DFT results

We ran r²SCAN on a C–H defect pair (C_{Si}–H_{i}) in 3C-silicon carbide [F-43m] (3C polytype, charge 0, C3v symmetry, atom: the defect's H, with 1 C as neighbours) and found that its single-atom (Einstein) wavenumber (stiffest axis, with all other atoms held) is 2758 cm-1, its single-atom (Einstein) wavenumber (middle axis, with all other atoms held) is 917 cm-1 and its single-atom (Einstein) wavenumber (softest axis, with all other atoms held) is 917 cm-1. When a N–vacancy defect pair (N_{C}–V_{C}) in cubic diamond (carbon) (charge +1, C3v symmetry, atom: the defect's N, with 3 C as neighbours) is calculated with PBEsol at r2SCAN's lattice, the single-atom (Einstein) wavenumber (stiffest axis, with all other atoms held) is 903 cm-1. We ran r²SCAN on an O–O defect pair (O_{N}–O_{N}) in aluminum nitride (charge -2, C1 symmetry, atom: the defect's O with the longer distance to its nearest Al, with 3 Al as neighbours) and found that its single-atom (Einstein) wavenumber (stiffest axis, with all other atoms held) is 741 cm-1, its single-atom (Einstein) wavenumber (middle axis, with all other atoms held) is 584 cm-1 and its single-atom (Einstein) wavenumber (softest axis, with all other atoms held) is 369 cm-1.